formula & space group & system & theory & remark & highest optical phonon frequency at Γ [cm^-1] \\
\hline
trigonal Al$_3$Sc$_5$N$_8$ & P3m1 & - & PET-MAD-S 1.6 (machine-learned potential) & without LO-TO splitting & 787 \\
CsCl-type AlNi & - & +1.5% (001) biaxial strain & DFT (PBEsol) & without LO-TO splitting & 297 \\
trigonal SbAl$_2$P$_3$ & P3m1 & - & PET-MAD-S 1.6 (machine-learned potential) & without LO-TO splitting & 459 \\
ZrV2N3 & P-3m1 & - & PET-OMAD-S (machine-learned potential) & without LO-TO splitting & 606 \\